Computed values

Formula & System & Method & Result \\
\hline
the gas-phase reaction BiH2(NMe2) → BiH3 + MeN=CH2 & - & PBE0-D3(BJ) & magnitude of the transition state's imaginary frequency 843 cm-1; C-H distance in the transition state (breaking bond) 2.016 Å; Bi-N distance in the transition state (breaking bond) 2.278 Å; Bi-H distance in the transition state (forming bond) 2.168 Å \\
gas-phase reaction Rh(acnac)3 + H2 → RhH(acnac)2 + Hacnac & acnac: 4-methylamino-3-penten-2-onato & PBE0-D3(BJ) & magnitude of the transition state's imaginary frequency 342 cm-1; H-H distance in the transition state (breaking bond) 0.762 Å; Rh-N distance in the transition state (breaking bond) 3.038 Å; N-H distance in the transition state (forming bond) 2.019 Å; Rh-H distance in the transition state (forming bond) 2.333 Å \\
the gas-phase reaction Te(iPr)2 + HF → Te(iPr)F + C3H8 & - & PBE0-D3(BJ) & magnitude of the transition state's imaginary frequency 886 cm-1; F-H distance in the transition state (breaking bond) 1.362 Å; Te-C distance in the transition state (breaking bond) 2.582 Å; C-H distance in the transition state (forming bond) 1.256 Å; Te-F distance in the transition state (forming bond) 2.281 Å \\
gas-phase reaction AlH2Et → AlH + C2H6 & - & PBE0-D3(BJ) & magnitude of the transition state's imaginary frequency 953 cm-1; Al-H distance in the transition state (breaking bond) 1.597 Å; Al-C distance in the transition state (breaking bond) 2.316 Å; C-H distance in the transition state (forming bond) 1.805 Å \\